Simulation summary

With PBEsol, we obtain for the 180° polarization domain wall on the (100) plane of orthorhombic Hf0.5Zr0.5O2 (space group No. 29, Pca2_1) (with the tetragonal pattern reversed and the polar layers in register, cations ordered in planes that alternate along c, at -2% biaxial strain across the polar axis) (remark: not checked against measurements) a change in polarization across the wall (with oxygen crossing the cation plane) of 131.6 μC/cm².

Calculations on the 180° polarization domain wall on the (010) plane of orthorhombic ZrO2 (space group No. 29, Pca2_1) (with the tetragonal pattern reversed and the polar layers shifted by half a cell, strained across the polar axis by -1.5% along a and 0% along b) with PBEsol (remark: not checked against measurements) yield a change in polarization across the wall (with oxygen staying in its cation tetrahedron) of 113.1 μC/cm².